DFT results

rev-vdW-DF2 gives CH2OH adsorbed on Rh(111) precovered with 3.0 PF3 per nm² (1.01 nm² cell) a closest C(ads)–Rh(surf) contact of 2.06 Å, a closest O(ads)–Rh(surf) contact of 2.24 Å, a length of the C–H bond in the adsorbed state of 1.10 Å, a length of the C–O bond in the adsorbed state of 1.46 Å and a length of the O–H bond in the adsorbed state of 0.98 Å.